Task: estimate the r2SCAN, Reuss's bound at 300 K result for YCoC [P4/mmm].
Answer: Reuss bulk modulus at 300 K by r2SCAN 126.6 GPa

Q: What does r2SCAN, Reuss's bound at 300 K give for MgPt3O6 [Cmmm]?
A: The Reuss bulk modulus at 300 K by r2SCAN is 203.7 GPa.